Simulation summary

Sc2CuS3Se [P-6m2], Sb atom occupying a Se lattice site, sublattice concentration 1/4
functional: LDA
remark: doubtful: it includes the strain energy of another functional's geometry
substitutional energy: 2.71 eV

silver chromium selenide AgCrSe2 [R3m], Cu atom occupying an Ag lattice site, sublattice concentration 1/7
functional: SevenNet-0 (machine-learned potential)
substitutional energy: 0.11 eV

Ge2Si3 [P-1], In atom occupying a Ge lattice site (next to 2 Ge and 2 Si), sublattice concentration 1/16
functional: r²SCAN
remark: doubtful
substitutional energy: 0.88 eV

C [Fd-3m], substitutional P impurity, sublattice concentration 1/32
functional: r2SCAN+D3(BJ)
remark: doubtful: it includes the strain energy of another functional's geometry
substitutional energy: 6.18 eV

barium magnesium phosphide BaMg2P2 [P-3m1], Cu atom occupying a Mg lattice site, sublattice concentration 1/12
functional: r²SCAN
substitutional energy: 2.38 eV

B2PN [P-4m2], O atom occupying a P lattice site, sublattice concentration 1/8
functional: r²SCAN
substitutional energy: -2.70 eV

HfSeTe [P-6m2], W atom occupying a Hf lattice site (next to 6 Se), sublattice concentration 1/8
functional: rev-vdW-DF2
substitutional energy: 3.26 eV

Te [P3_121], substitutional I impurity, sublattice concentration 1/27
functional: GGA-PBEsol
remark: doubtful: it includes the strain energy of another functional's geometry
substitutional energy: 0.02 eV

tantalum niobium nitride TaNbN [P31m], O atom occupying a N lattice site (site 1 of 2), sublattice concentration 1/9
functional: MACE-MPA-0 (machine-learned potential)
substitutional energy: -0.13 eV

moissanite-6H (SiC), Ga atom occupying a Si lattice site (site 3 of 3), sublattice concentration 1/24
functional: RPBE
remark: doubtful: it includes the strain energy of another functional's geometry
substitutional energy: 2.53 eV

Hf2Zr2CN3 [R3m], S substituting for N (next to 3 Hf and 3 Zr), 1 in 12
functional: MACE-MPA-0 (machine-learned potential)
substitutional energy: 2.29 eV

MnFePtNi5 [Immm], Cu substituting for Pt, 1 in 4
functional: GGA-PBEsol
substitutional energy: 0.61 eV

zirconium aluminum carbide Zr5Al2C3 [C2/m], B atom occupying a C lattice site (site 1 of 2), sublattice concentration 1/9
functional: PET-OMat-S (machine-learned potential)
substitutional energy: 1.12 eV

In2ScGaO6 [R3], Hg substituting for In (site 2 of 2), 1 in 8
functional: r2SCAN+rVV10
remark: doubtful: it includes the strain energy of another functional's geometry
substitutional energy: 5.13 eV

MoSSe [Pm], I atom occupying a Se lattice site (site 2 of 4), sublattice concentration 1/8
functional: LDA
remark: doubtful: it includes the strain energy of another functional's geometry
substitutional energy: 1.19 eV

Pd2Si [I4/mmm], Cd substituting for Pd, under +1.5% of biaxial strain in the (001) plane, 1 in 16
functional: MS2
remark: doubtful: it includes the strain energy of another functional's geometry
substitutional energy: 2.16 eV

K4PCl [R-3m], C atom occupying a P lattice site, sublattice concentration 1/4
functional: GGA-PBEsol
substitutional energy: 5.57 eV

Ta3Al5 intermetallic [P4/mmm], In atom occupying an Al lattice site (next to 8 Al and 4 Ta), sublattice concentration 1/20
functional: PET-OMAD-S (machine-learned potential)
substitutional energy: 0.87 eV

3R-CaSi2 [R-3m], Ge substituting for Si, under -1.2% of biaxial strain in the (0001) plane, 1 in 32
functional: GGA-PBE
remark: doubtful: it includes the strain energy of another functional's geometry
substitutional energy: -0.03 eV

InB3P2Sb2 [R3m], Mg atom occupying an In lattice site, sublattice concentration 1/4
functional: PET-OMat-S+D3(BJ) (machine-learned potential)
substitutional energy: -0.67 eV

vaesite (NiS2), P atom occupying a S lattice site, sublattice concentration 1/16
functional: LDA
remark: doubtful: it includes the strain energy of another functional's geometry
substitutional energy: -0.02 eV

Zn2SeTe [P-4m2], Bi atom occupying a Te lattice site, sublattice concentration 1/8
functional: GGA-PBE
remark: doubtful: it includes the strain energy of another functional's geometry
substitutional energy: 2.10 eV

SiGe [Amm2], B atom occupying a Si lattice site (next to 4 Ge), -1.2% biaxial strain in the (100) plane (cubic {110}), 1 in 16 substituted
functional: GGA-PBE
substitutional energy: 0.79 eV

BaSrTi2O6 [R3m], Cl substituting for O (6-fold site), 1 in 18
functional: revPBE
remark: doubtful: it includes the strain energy of another functional's geometry
substitutional energy: 2.98 eV